Computed values

Cs₂Pt₃S₂Se₂(110) surface (Fmm2), 8.4 Å film by MACE-MPA-0+D3(BJ) (machine-learned potential) => surface energy 0.96 J/m²
WC-type TaC (P-6m2), (11-20) surface, 7.6 Å film by PET-MAD-S 1.6 (machine-learned potential) => surface energy 2.83 J/m² [expt.: TaC (phase not stated): mean surface energy 1.29 J/m² (1373 K)]